First-principles data

Ir4CuNi3 (Fmm2) was studied in TM, where its density of states within about 0.4 eV of the Fermi level equals 1.291 states/eV per atom. Zn8S6TeSe (Pm) was studied in DFT-PBEsol, where its calculated smallest direct gap equals 0.641 eV. Nb4GaC2P (P-6m2) was studied in MACE-MPA-0 (machine-learned potential), where its volume equals 14.3 Å³/atom. Within DFT (r2SCAN), MoCr4Ga (F-43m) is found to have a density of states within about 0.2 eV of the Fermi level of 0.563 states/eV per atom, a shear modulus (Hill average) of 102.8 GPa, a Young's modulus (Hill average) of 270.0 GPa, an elastic constant C11 of 360.1 GPa, an elastic constant C12 of 179.7 GPa and an elastic constant C44 of 112.3 GPa. Within MACE-MPA-0 (machine-learned potential), Cd4SnO5 (I4) is found to have a formation energy of -1.14 eV/atom. KNaLiCu3P2 (R3m) was studied in MS2, where its calculated band gap equals 0.48 eV. Within PET-MAD-S 1.6 (machine-learned potential), Ba2SeH2 (I4/mmm) (+0.8% [100] uniaxial strain) is found to have an energy relative to the unstrained cell of 0.352 meV/atom and a uniaxial stress, positive in tension of 0.595 GPa. Within SOGGA, barium ruthenate (P63mc) ((10-10) biaxial strain, ε = +1.5%) is found to have a density of states within about 0.2 eV of the Fermi level of 0.674 states/eV per atom. ZrS (P4/nmm) (-3% biaxial strain in the (110) plane) was studied in DFT (r2SCAN), where its lattice constant a equals 3.564 Å, its lattice constant c equals 5.394 Å, its density equals 5.982 g/cm³, its mean distance to the nearest neighbour equals 2.540 Å, its shortest distance from S to its first shell of neighbours equals 2.540 Å and its longest distance from S to its first shell of neighbours equals 2.752 Å. Experimentally, unstrained ZrS (tetragonal, P4/nmm) has a = 3.55, c = 6.31 Å. SrMnP (P4/nmm) (under an applied pressure of 3 GPa) was studied in MACE-MPA-0 (machine-learned potential), where its volume equals 21.1 Å³/atom. Within rMS-RPBEl, Hf2TaCo9 (R-3m) ((0001) in-plane biaxial strain of +2.25%, no out-of-plane cell relaxation) is found to have a calculated band gap of 0.00 eV. Within hybrid DFT (HSE06), bismuth oxysulfide (Pnnm) is found to have a volume of 17.8 Å³/atom. Y2NiZn (P21/m) (-1.6% [001] uniaxial strain) was studied in DFT-PBEsol, where its volume equals 20.7 Å³/atom. Within HSE06+D3, germane (I-43m) (under an applied pressure of 1 GPa) (remark: doubtful: two programs disagree under rVV10) is found to have a mean electron effective mass of 0.90 m_e. Te2Se (R3m) ((0001) biaxial strain, ε = +1.2%) was studied in PET-OMat-S+D3(BJ) (machine-learned potential), where its energy relative to the unstrained cell equals 2.093 meV/atom and its mean in-plane stress, positive in tension equals 0.937 GPa. hafnium germanate (I-4m2) was studied in SevenNet-l3i5+D3(BJ) (machine-learned potential), where its elastic constant C44 equals 42.05 GPa, its Poisson's ratio (Hill average) equals 0.357, its longitudinal speed of sound in a polycrystal equals 5.951 km/s, its transverse speed of sound in a polycrystal equals 2.804 km/s and its elastic Debye temperature equals 405.2 K. Within mTASK, LuBiC3N6 (R3) (remark: doubtful) is found to have a hole mass (harmonic mean over directions) of 2.520 m_e. TiSn3S7Se (R3m) was studied in evGW@r2SCAN, where its calculated band gap equals 1.60 eV. CaBi4O6Br2 (I4/mmm) was studied in rVV10, where its volume equals 19.3 Å³/atom. Within HSE12, Ca2CoNi3 (C2/m) (+1.2% [010] uniaxial strain) is found to have a calculated band gap of 0.00 eV. Within MN12-L, Pt5Au (P-62m) is found to have a density of states within about 0.2 eV of the Fermi level of 1.568 states/eV per atom. Na5InF8 (R-3m) was studied in DFT-PBEsol, where its formation energy equals -2.66 eV/atom. Cs6OSe2 (P-3m1) was studied in hybrid DFT (HSE06), where its mean electron effective mass equals 0.33 m_e. FeCdIn5 (Ama2) was studied in PET-OMat-S (machine-learned potential) (remark: without LO-TO splitting), where its highest zone-center phonon frequency equals 188 cm-1. Within AK13, Cd5OTe4 (I-4m2) (under an applied pressure of 2 GPa) is found to have a calculated smallest direct gap of 1.611 eV. C14H8O2 (P21/c) (under an applied pressure of 1 GPa) was studied in HSE06+D3 (remark: doubtful), where its hole mass (harmonic mean over directions) equals 2.421 m_e. Pb3SnHg2Te6 (Cmmm) was studied in MACE-MPA-0 (machine-learned potential), where its volume equals 33.2 Å³/atom. Within hybrid DFT (HSE06), Hg2Zn2S3Se (R3m) is found to have a volume of 23.7 Å³/atom. Within rev-vdW-DF2, In2Ge2O5 (P-3m1) is found to have an extinction coefficient at 193 nm of 1.429. Within vdW-DF-cx, Ni3Pd2CuSn2 (Pm) (remark: doubtful: it includes the strain energy of another functional's geometry) is found to have a formation energy of -0.28 eV/atom. Within DFT (LDA), Ta5Ag3 (C2/m) ((010) biaxial strain, ε = -0.8%) is found to have a calculated band gap of 0.00 eV. LiMgCoPb (F-43m) was studied in DFT-PBEsol (remark: doubtful), where its net magnetic moment equals 0.05 μB/atom.